| crystal | space group | case | theory | remark | result |
|---|---|---|---|---|---|
| Sr5Tl3 | I4/mcm | - | DFT (r2SCAN) | - | volume 39 Å3/atom |
| barium digermanide | Pnma, orthorhombic | - | perturbation theory (r2SCAN) | - | ε_inf specified in the AMSET settings 12.0 |
| LaPd2O4 | I4_1/a, tetragonal | - | DFT (r2SCAN) | the magnetic order is undecided | largest atomic magnetic moment 0.12 μB; μ_0M_s 0.06 T; spin polarization ratio at the Fermi energy (absolute value) 28 %; energy advantage of parallel spin alignment over the best alternative arrangement 3 meV per magnetic atom |
| SrAg6Sn2 | P4/mmm, tetragonal | - | r2SCAN, harmonic | - | r2SCAN frequency of the lowest optical mode at Γ (negative values denote imaginary frequencies) -15 cm-1; highest Γ-point phonon frequency without LO-TO splitting (r2SCAN) 171 cm-1; lowest r2SCAN vibrational frequency among modes that double the unit cell (negative for an imaginary mode) -21 cm-1; frequency of the most unstable phonon mode from r2SCAN (negative, or 0 if all modes are stable) -21 cm-1; r²SCAN maximum phonon frequency ω_max 194 cm-1 |
| MgCr2Se4 | C2/m, monoclinic | - | hybrid DFT (HSE06) | - | theoretical bandgap energy 1.1 eV |
| SrGa4Se7 | Pc, monoclinic | (001) slab | r2SCAN+rVV10 | - | surface energy per unit area 0.5 J m⁻² |
| Sm2RhCu | P2_1/m, monoclinic | - | DFT (r2SCAN) | - | E_f -0.6 eV/atom |
| 2H-niobium disulfide | - | - | DFT (r2SCAN) | - | variation of reflectance R with polarisation at 633 nm 10 points |
| AgCu6VMo5O24 | P1, triclinic | - | r2SCAN+U | - | ρ 4.52 g/cm^3; formation energy with respect to competing phases 16 meV per atom |
| HfTi4N4 | I4/m, tetragonal | - | Eliashberg theory (on r2SCAN's linear response, with PBEsol's spin-orbit correction) | - | r2SCAN superconducting coherence length in the clean limit, including any spin-orbit correction 43 nm; r2SCAN λ⟨ω²⟩ with spin-orbit correction where applied 1215 meV²; electron-phonon-coupling-weighted log-average phonon energy 32.7 meV |
| In5SnSb3Te | C222_1, orthorhombic | temperature: 300 | r2SCAN+rVV10 | - | largest principal value of the r2SCAN BTE lattice thermal conductivity tensor at 300 K 5.59 W m-1 K-1; isotopically pure average lattice thermal conductivity at 300 K (r2SCAN, BTE) 5.09 W m-1 K-1; fractional four-phonon contribution to the inverse lifetime of heat-carrying phonons at 300 K from Boltzmann transport theory at the r2SCAN level 20.7 %; Λ50 at 300 K (phonon BTE, r2SCAN) 128.3 nm; lattice thermal conductivity along the a axis at 300 K from the Boltzmann transport equation with r2SCAN 4.37 W m-1 K-1; κ_lat,b (300 K, BTE, r2SCAN) 5.24 W m-1 K-1 |
| B2 MgRh | - | - | DFT (PBEsol) | - | E_f -0.4 eV/atom |